Relaxed structures from a DFT study of C on Sb's site at the Al core of the 30° Shockley partial in AlSb (F-43m)

They can include metastable forms and reference structures, such as a clean host or a free molecule. Learned potentials proposed many of the starting structures, and made any amorphous part.

The defect in the dipole's cell (Al288CSb287, net moment 1 μB), relaxed in r2SCAN:
576
Lattice="23.3494 -21.4254 1.0394 22.1577 21.4254 -0.9375 0 0 17.4789" pbc="T T T"
Sb 13.609 10.249 -0.4
Al 16.146 11.148 -0.277
Al 31.309 11.129 -0.331
Sb 16.168 13.84 -0.264
Sb 18.732 6.686 -0.213
Sb 26.321 6.673 -0.173
Al 21.262 7.566 -0.173
Al 28.836 7.563 -0.234
Sb 21.232 10.242 -0.194
Sb 28.798 10.232 -0.238
Al 23.759 11.127 -0.185
Sb 23.759 13.803 -0.151
Al 18.714 14.708 -0.171
Al 26.281 14.694 -0.179
Sb 23.884 3.11 -0.081
Al 18.803 4.011 -0.137
Al 26.396 4.002 -0.099
Sb 18.771 17.386 -0.091
Sb 26.306 17.369 -0.1
Al 21.313 18.289 -0.052
Al 16.551 0.448 0.044
Al 24.02 0.439 0.047
Sb 14.086 -0.478 0.103
Al 14.128 -3.158 0.289
Al 29.268 -3.11 0.274
Sb 31.909 -7.56 0.428
Sb 34.474 -3.911 0.446
Al 11.688 -6.844 0.499
Al 34.438 -6.621 0.531
Sb 11.693 -4.215 0.507
Sb 9.146 -7.64 0.645
Al 6.659 -3.145 0.778
Al 37.029 -3.058 0.902
Sb 6.72 -0.454 0.959
Al 4.261 0.473 1.038
Sb 44.835 -0.451 1.142
Al 42.333 0.462 1.189
Sb 37.166 -0.4 1.318
Sb 4.596 3.136 1.315
Al 7.173 3.997 1.4
Sb 7.232 6.683 1.497
Sb 35.04 3.255 1.637
Al 37.549 4.073 1.611
Sb 37.608 6.738 1.639
Al 9.785 7.54 1.698
Sb 12.435 3.066 1.824
Al 32.623 7.549 1.76
Sb 32.591 10.224 1.809
Al 12.338 11.166 1.761
Sb 14.91 6.679 1.868
Sb 30.111 6.681 1.938
Sb 17.426 10.254 1.923
Al 14.965 3.996 1.953
Al 30.243 4.015 1.964
Sb 22.535 6.676 2.021
Al 17.445 7.572 1.956
Al 25.056 7.561 2.013
Sb 25.018 10.233 1.998
Al 19.962 11.133 1.987
Al 27.538 11.118 1.956
Sb 19.974 13.812 2.016
Sb 27.526 13.787 1.99
Al 22.506 14.701 2.042
Sb 10.404 -0.663 2.084
Sb 20.088 3.119 2.073
Sb 27.718 3.12 2.063
Al 22.61 4.002 2.093
Sb 22.552 17.378 2.125
Al 25.08 18.283 2.109
Sb 25.303 -0.453 2.241
Sb 32.737 -0.448 2.162
Al 12.792 0.429 2.244
Al 20.254 0.449 2.242
Al 27.803 0.451 2.223
Sb 20.316 -18.285 2.342
Al 22.861 -17.391 2.331
Sb 17.75 -0.449 2.277
Sb 22.971 -14.717 2.431
Al 25.505 -13.829 2.448
Al 22.991 -6.685 2.45
Sb 22.934 -4.011 2.378
Al 17.878 -3.122 2.398
Al 25.454 -3.124 2.389
Al 17.956 -13.801 2.501
Sb 17.974 -11.132 2.528
Sb 25.537 -11.15 2.48
Al 28.071 -10.266 2.532
Al 20.49 -10.246 2.481
Sb 20.472 -7.573 2.463
Sb 28.067 -7.586 2.504
Al 15.423 -6.704 2.54
Sb 15.378 -4.03 2.483
Sb 30.561 -4.014 2.493
Al 33.08 -3.074 2.548
Al 30.598 -6.694 2.588
Al 10.4 -3.26 2.644
Al 35.052 0.761 2.581
Sb 33.161 -11.184 2.689
Al 12.94 -10.292 2.665
Sb 12.927 -7.634 2.699
Sb 35.712 -7.558 2.744
Al 7.885 -6.759 2.847
Sb 7.889 -4.096 2.918
Al 38.262 -6.703 2.967
Sb 38.326 -4.024 3.052
Al 8.167 0.432 3.081
Al 40.885 -3.141 3.153
Sb 3.053 -0.458 3.219
Al 0.564 0.461 3.266
Sb 41.132 -0.471 3.372
Al 38.644 0.416 3.444
Sb 8.484 3.076 3.579
Sb 38.784 3.107 3.74
Al 36.374 7.616 3.845
Al 11.067 3.903 3.941
Al 33.885 4.154 3.923
Sb 11.068 6.612 3.913
Sb 33.846 6.792 3.98
Al 13.603 7.547 4.028
Sb 13.608 10.245 3.971
Al 31.333 11.107 4.022
Al 28.85 7.565 4.132
Sb 28.811 10.234 4.127
Al 16.149 11.13 4.102
Sb 16.174 13.814 4.123
Sb 16.267 3.112 4.179
Sb 31.444 3.107 4.176
Al 18.8 4.006 4.24
Al 26.432 4.002 4.248
Sb 18.728 6.685 4.16
Sb 26.336 6.673 4.194
Al 21.26 7.565 4.199
Sb 21.231 10.243 4.178
Al 23.76 11.129 4.188
Sb 23.764 13.807 4.22
Al 18.714 14.696 4.208
Al 26.29 14.698 4.191
Sb 23.912 3.116 4.28
Sb 18.774 17.373 4.298
Sb 26.33 17.377 4.27
Al 21.311 18.281 4.328
Sb 29.036 -0.46 4.438
Sb 21.546 -0.446 4.427
Al 16.438 0.443 4.436
Al 24.05 0.445 4.42
Al 31.531 0.42 4.373
Sb 24.125 -18.286 4.51
Al 26.676 -17.392 4.54
Sb 13.923 -0.469 4.524
Al 19.125 -17.39 4.58
Sb 26.768 -14.714 4.635
Al 21.725 -13.819 4.628
Sb 24.258 -7.579 4.644
Al 19.211 -6.684 4.65
Sb 19.154 -4.012 4.582
Sb 26.732 -4.023 4.596
Al 21.664 -3.118 4.554
Al 29.253 -3.124 4.641
Sb 19.206 -14.714 4.664
Al 29.313 -13.835 4.71
Sb 21.748 -11.143 4.663
Sb 29.352 -11.149 4.73
Al 24.272 -10.256 4.663
Al 16.721 -10.246 4.723
Sb 16.7 -7.579 4.713
Al 26.786 -6.698 4.675
Al 14.103 -3.141 4.662
Sb 14.218 -11.156 4.822
Al 31.893 -10.263 4.849
Sb 31.911 -7.564 4.793
Sb 34.478 -3.912 4.785
Al 11.646 -6.713 4.873
Al 34.443 -6.621 4.892
Sb 11.606 -4.032 4.886
Sb 9.149 -7.646 5.007
Al 6.703 -3.162 5.149
Al 37.061 -3.107 5.232
Al 35.12 0.751 5.214
Sb 6.901 -0.474 5.279
Al 4.388 0.449 5.385
Sb 44.828 -0.463 5.541
Sb 37.424 -0.475 5.645
Al 42.344 0.458 5.592
Sb 4.603 3.125 5.678
Al 7.175 3.991 5.754
Al 37.603 4.1 5.942
Sb 7.235 6.678 5.857
Sb 37.634 6.755 6.013
Sb 35.114 3.259 6.127
Al 9.787 7.537 6.063
Al 12.336 11.165 6.13
Sb 12.401 3.047 6.205
Sb 14.899 6.665 6.241
Al 32.599 7.608 6.199
Sb 32.583 10.265 6.215
Al 14.944 3.977 6.328
Sb 30.105 6.682 6.317
Al 17.437 7.563 6.33
Sb 17.422 10.246 6.303
Al 27.546 11.11 6.326
Sb 20.109 3.123 6.44
Al 30.179 4.012 6.352
Sb 22.542 6.676 6.389
Al 25.066 7.555 6.381
Sb 25.024 10.228 6.367
Al 19.96 11.128 6.36
Sb 19.975 13.807 6.394
Sb 27.526 13.779 6.362
Al 22.507 14.7 6.414
Sb 32.994 -0.379 6.516
Sb 27.678 3.111 6.457
Al 22.637 4.003 6.46
Sb 22.556 17.378 6.5
Al 25.084 18.287 6.475
Sb 25.303 -0.455 6.632
Sb 17.775 -0.45 6.601
Al 27.805 0.441 6.614
Al 20.273 0.452 6.59
Al 22.898 -17.387 6.722
Al 12.644 0.41 6.724
Sb 20.373 -18.29 6.75
Sb 22.98 -14.71 6.806
Al 25.509 -13.817 6.822
Sb 20.473 -7.568 6.839
Al 22.992 -6.684 6.823
Sb 15.382 -4.031 6.836
Sb 22.932 -4.01 6.754
Al 17.883 -3.122 6.758
Al 25.451 -3.126 6.763
Al 17.983 -13.791 6.864
Sb 17.982 -11.124 6.901
Sb 25.544 -11.139 6.852
Al 28.079 -10.256 6.905
Al 20.497 -10.24 6.853
Sb 28.081 -7.573 6.873
Al 15.43 -6.703 6.901
Sb 30.592 -3.991 6.85
Al 33.117 -3.038 6.887
Al 12.946 -10.291 7.011
Sb 12.932 -7.635 7.012
Al 30.615 -6.677 6.95
Sb 33.16 -11.188 7.058
Sb 35.707 -7.559 7.113
Al 7.89 -6.786 7.224
Al 10.382 -3.262 7.161
Al 38.258 -6.714 7.344
Sb 7.877 -4.121 7.314
Sb 38.315 -4.033 7.426
Al 40.873 -3.141 7.53
Sb 3.085 -0.453 7.55
Al 0.59 0.461 7.626
Al 8.015 0.462 7.56
Sb 10.389 -0.659 7.706
Sb 41.107 -0.466 7.774
Al 38.643 0.498 7.814
Sb 8.453 3.1 7.958
Sb 38.789 3.158 8.115
Al 36.383 7.625 8.222
Al 11.052 3.91 8.318
Sb 11.061 6.617 8.286
Sb 13.606 10.25 8.342
Al 33.893 4.076 8.395
Sb 33.875 6.733 8.367
Al 13.599 7.55 8.398
Al 31.325 11.098 8.433
Sb 16.281 3.112 8.542
Sb 18.733 6.687 8.528
Al 28.845 7.556 8.514
Sb 21.233 10.242 8.547
Sb 28.806 10.224 8.505
Al 16.146 11.14 8.479
Sb 16.168 13.83 8.509
Sb 31.427 3.14 8.565
Al 18.806 4.011 8.6
Sb 26.331 6.669 8.574
Al 21.264 7.566 8.565
Al 23.761 11.126 8.554
Sb 23.76 13.802 8.59
Al 18.713 14.704 8.581
Al 26.283 14.692 8.559
Sb 26.307 17.367 8.641
Al 31.649 0.483 8.675
Sb 23.914 3.114 8.667
Al 26.436 3.999 8.653
Sb 18.768 17.384 8.675
Al 21.312 18.288 8.702
Sb 14.083 -0.479 8.842
Sb 29.143 -0.45 8.788
Sb 21.522 -0.444 8.806
Al 16.548 0.448 8.783
Al 24.034 0.442 8.8
Sb 24.136 -18.287 8.906
Al 26.686 -17.394 8.915
Al 21.657 -3.116 8.928
Al 19.148 -17.38 8.962
Sb 19.212 -14.705 9.039
Sb 26.771 -14.715 9.004
Al 21.731 -13.814 9.002
Sb 21.755 -11.138 9.034
Al 24.279 -10.249 9.035
Sb 24.269 -7.572 9.014
Al 19.203 -6.681 9.023
Al 26.797 -6.689 9.043
Sb 19.144 -4.008 8.956
Sb 26.75 -4.011 8.964
Al 14.127 -3.16 9.029
Al 29.277 -3.121 9
Al 29.318 -13.843 9.078
Sb 29.353 -11.154 9.1
Al 16.716 -10.245 9.095
Sb 16.689 -7.575 9.087
Sb 34.454 -3.918 9.15
Sb 14.203 -11.137 9.194
Al 31.892 -10.265 9.219
Sb 31.906 -7.566 9.162
Al 11.689 -6.848 9.239
Sb 11.692 -4.218 9.245
Al 34.437 -6.63 9.264
Sb 9.153 -7.664 9.393
Al 6.66 -3.148 9.515
Al 37.023 -3.136 9.599
Sb 6.72 -0.457 9.702
Al 4.261 0.473 9.786
Sb 44.844 -0.454 9.914
Sb 37.34 -0.463 9.95
Al 42.348 0.465 9.976
Sb 4.597 3.136 10.059
Al 7.173 3.998 10.141
Sb 7.232 6.684 10.238
Al 37.612 4.089 10.349
Sb 37.62 6.75 10.394
Al 9.786 7.542 10.439
Al 35.104 0.753 10.478
Al 12.337 11.171 10.503
Sb 12.434 3.066 10.561
Sb 14.909 6.679 10.606
Al 32.636 7.53 10.611
Sb 32.598 10.209 10.603
Sb 35.085 3.34 10.716
Al 14.964 3.997 10.689
Sb 30.114 6.685 10.7
Al 17.445 7.57 10.698
Sb 25.019 10.232 10.736
Sb 17.427 10.252 10.672
Al 19.963 11.132 10.729
Al 27.539 11.116 10.695
Sb 27.529 13.785 10.727
Sb 10.404 -0.664 10.82
Sb 20.089 3.118 10.809
Al 22.612 4.003 10.827
Al 30.246 4.025 10.797
Sb 22.535 6.676 10.759
Al 25.056 7.56 10.753
Sb 19.976 13.811 10.764
Al 22.507 14.701 10.784
Sb 27.731 3.117 10.852
Sb 22.554 17.378 10.873
Al 25.083 18.283 10.852
Sb 17.746 -0.449 11.016
Sb 25.347 -0.447 10.984
Sb 32.832 -0.438 10.985
Al 12.791 0.429 10.983
Al 20.249 0.448 10.979
Al 27.863 0.447 10.963
Al 22.872 -17.389 11.109
Sb 22.944 -4.006 11.12
Al 17.877 -3.123 11.139
Al 25.467 -3.12 11.132
Sb 20.33 -18.284 11.162
Sb 22.974 -14.713 11.182
Al 17.971 -13.796 11.238
Al 25.508 -13.825 11.194
Sb 25.541 -11.145 11.224
Al 20.496 -10.242 11.221
Sb 20.477 -7.569 11.205
Sb 28.075 -7.577 11.245
Al 22.997 -6.681 11.191
Sb 15.377 -4.032 11.224
Sb 30.574 -4.003 11.228
Sb 17.979 -11.128 11.268
Al 28.076 -10.26 11.274
Al 15.423 -6.706 11.283
Al 30.609 -6.688 11.324
Al 33.109 -3.105 11.286
Sb 33.16 -11.18 11.432
Al 12.943 -10.296 11.411
Sb 12.927 -7.638 11.44
Al 10.401 -3.26 11.382
Sb 35.704 -7.549 11.488
Al 7.886 -6.759 11.584
Al 38.246 -6.676 11.724
Sb 7.891 -4.097 11.654
Sb 38.279 -3.977 11.826
Al 8.172 0.433 11.818
Al 40.851 -3.124 11.9
Sb 3.054 -0.459 11.97
Al 0.566 0.461 12.031
Sb 41.036 -0.443 12.129
Al 38.567 0.551 12.2
Sb 8.489 3.078 12.316
Sb 38.648 3.194 12.607
Al 36.367 7.609 12.617
Al 11.072 3.905 12.679
Sb 11.07 6.614 12.653
Sb 13.609 10.25 12.711
Sb 33.893 6.649 12.802
Al 13.606 7.55 12.767
Al 16.146 11.144 12.844
Al 31.322 11.129 12.778
Sb 16.264 3.111 12.915
Sb 18.727 6.681 12.898
Sb 26.328 6.676 12.936
Al 21.258 7.564 12.936
Al 28.842 7.571 12.888
Sb 21.233 10.241 12.916
Sb 28.805 10.24 12.87
Al 23.76 11.129 12.924
Sb 16.166 13.836 12.869
Al 18.709 14.711 12.946
Al 26.292 14.698 12.928
Sb 23.893 3.112 13.021
Sb 31.538 3.179 13.011
Al 18.796 4.004 12.974
Al 26.405 4.005 13.002
Sb 23.767 13.806 12.958
Sb 18.757 17.392 13.038
Sb 26.336 17.376 13.008
Al 24.048 0.442 13.145
Al 21.3 18.287 13.067
Sb 21.545 -0.45 13.159
Sb 29.111 -0.446 13.188
Al 16.434 0.443 13.174
Al 31.59 0.527 13.176
Sb 24.141 -18.287 13.274
Al 26.688 -17.389 13.29
Sb 19.153 -4.018 13.322
Sb 26.754 -4.009 13.339
Al 21.662 -3.122 13.293
Sb 13.92 -0.469 13.263
Al 34.099 3.989 13.278
Al 19.049 -17.383 13.372
Sb 19.19 -14.713 13.415
Sb 26.771 -14.711 13.38
Al 21.716 -13.82 13.375
Sb 21.744 -11.143 13.405
Al 24.272 -10.252 13.406
Sb 24.266 -7.574 13.385
Al 19.207 -6.691 13.391
Al 26.796 -6.687 13.418
Al 14.102 -3.14 13.402
Al 29.285 -3.113 13.391
Al 29.315 -13.831 13.452
Sb 29.353 -11.144 13.472
Al 16.717 -10.258 13.467
Sb 16.698 -7.588 13.455
Sb 31.905 -7.557 13.538
Sb 34.442 -3.914 13.544
Sb 14.213 -11.165 13.567
Al 31.893 -10.258 13.593
Al 11.644 -6.71 13.613
Al 34.436 -6.63 13.646
Sb 11.605 -4.03 13.625
Sb 9.143 -7.629 13.751
Al 6.706 -3.157 13.883
Al 36.959 -3.005 13.983
Sb 6.911 -0.472 14.016
Al 4.4 0.45 14.124
Sb 44.776 -0.454 14.284
Sb 37.147 -0.274 14.333
Al 42.278 0.469 14.349
Sb 4.619 3.126 14.42
Al 7.187 3.994 14.494
Sb 7.241 6.681 14.597
Al 37.022 3.957 14.779
Sb 37.543 6.628 14.768
Al 9.792 7.541 14.803
Al 35.07 1.363 14.877
Sb 12.403 3.048 14.944
C 35.093 3.319 14.908
Al 32.615 7.613 14.945
Al 12.341 11.169 14.871
Sb 14.901 6.665 14.979
Sb 17.425 10.246 15.036
Sb 32.579 10.27 14.95
Al 14.946 3.977 15.066
Al 30.15 4.015 15.138
Sb 22.535 6.676 15.127
Sb 30.108 6.689 15.059
Al 17.438 7.562 15.067
Al 25.055 7.56 15.12
Sb 25.018 10.232 15.105
Al 19.961 11.13 15.095
Al 27.537 11.116 15.065
Sb 19.977 13.81 15.125
Sb 27.523 13.784 15.102
Al 22.509 14.701 15.148
Sb 20.093 3.119 15.177
Sb 27.653 3.112 15.197
Al 22.614 4.003 15.196
Sb 22.559 17.379 15.23
Al 25.087 18.287 15.209
Sb 17.771 -0.452 15.337
Al 20.268 0.449 15.322
Al 27.786 0.444 15.335
Sb 25.289 -0.462 15.353
Sb 32.982 -0.27 15.368
Sb 20.347 -18.285 15.5
Al 22.884 -17.383 15.465
Sb 22.976 -14.707 15.548
Sb 22.927 -4.022 15.492
Al 17.88 -3.124 15.496
Al 25.447 -3.133 15.501
Al 12.647 0.412 15.466
Al 17.903 -13.87 15.611
Al 25.509 -13.812 15.562
Sb 17.944 -11.184 15.642
Sb 25.549 -11.131 15.592
Al 20.464 -10.274 15.593
Al 28.086 -10.24 15.646
Sb 20.459 -7.594 15.578
Sb 28.097 -7.551 15.617
Al 15.428 -6.705 15.64
Al 22.98 -6.699 15.562
Sb 15.381 -4.033 15.575
Sb 30.63 -3.934 15.61
Al 30.635 -6.64 15.7
Al 33.177 -2.989 15.684
Sb 33.164 -11.182 15.799
Al 12.941 -10.288 15.752
Sb 12.93 -7.633 15.75
Sb 35.708 -7.552 15.859
Al 10.383 -3.259 15.902
Al 7.881 -6.766 15.961
Al 38.241 -6.652 16.07
Sb 7.875 -4.107 16.053
Sb 38.27 -3.948 16.156
Al 40.844 -3.114 16.264
Sb 3.084 -0.453 16.278
Al 0.589 0.461 16.347
Al 8.02 0.463 16.3
Sb 10.393 -0.657 16.452
Sb 40.968 -0.433 16.506
Al 38.462 0.52 16.628
Al 34.134 3.934 16.625
Sb 8.459 3.101 16.699
Sb 38.63 3.185 16.796
Al 36.35 7.623 16.947
Sb 11.064 6.617 17.025
Sb 33.892 6.617 17.038
Al 11.056 3.911 17.058
Al 13.602 7.55 17.137
Sb 31.555 3.183 17.233
Sb 16.279 3.111 17.283
Sb 21.512 -0.45 17.538
Sb 29.06 -0.445 17.525
Al 31.525 0.531 17.462
Sb 24.146 -18.288 17.629
Al 26.694 -17.392 17.646
Al 19.033 -17.382 17.659
Sb 26.774 -14.714 17.74
Al 21.71 -13.823 17.737
Sb 19.14 -4.014 17.692
Sb 26.744 -4.014 17.702
Al 21.651 -3.122 17.663
Sb 19.184 -14.715 17.777
Al 29.32 -13.84 17.815
Sb 29.355 -11.151 17.838
Sb 21.742 -11.147 17.771
Al 16.706 -10.256 17.832
Al 24.269 -10.256 17.772
Sb 16.686 -7.584 17.824
Sb 24.263 -7.579 17.752
Al 19.197 -6.688 17.76
Al 26.79 -6.69 17.783
Sb 14.195 -11.141 17.933
Al 31.894 -10.26 17.958
